Within DFT-PBEsol, zincite (ZnO) (-2.4% (10-10) biaxial strain) is found to have a lowest optical phonon at the zone centre (negative if imaginary) of 83.68 cm⁻¹.